- O6 U1 V2 (P4_2/mnm, No. 136): r2SCAN+U in-plane electron effective mass m*ab 27 m₀
- Cs2 Mn1 Np2 Se6 (C2/m, No. 12): r2SCAN+rVV10 average QTAIM atomic volume of Cs 38.3 Å³, average QTAIM atomic volume of Mn 13.4 Å³, average QTAIM atomic volume of Np 20.2 Å³, average QTAIM atomic volume of Se 36.5 Å³
- Br1 I6 Ir1 Pt1 (P312, No. 149): HSE06 hybrid DFT theoretical Eg (direct) 1.33 eV, theoretical Eg (with SOC) 0.88 eV, theoretical lowest direct bandgap including spin-orbit interaction 1.21 eV
- Sc1 Y3 Zn2 (P4/mmm, No. 123): r2SCAN meta-GGA minimum yttrium–zinc bond distance d_min 3.08 Å, minimum yttrium–scandium bond distance d_min 3.46 Å